compound; space group; functional; result; experiment
MgMn₃As₂; No. 129; DFT-r2SCAN; "crystal density 5.66 g/cm^3; ΔE vs. competing phases 37 meV/atom; cohesive energy Ec 3.28 eV/atom; Fermi-level density of states 0.31 per eV per atom"; -
CdCO₃; No. 62; DFT-r2SCAN; "crystal density 4.84 g/cm^3; ΔE vs. competing phases 34 meV/atom; cohesive energy Ec 4.92 eV/atom"; CdCO3 (otavite, R-3c): density = 5.0265 g/cm³ (X-ray)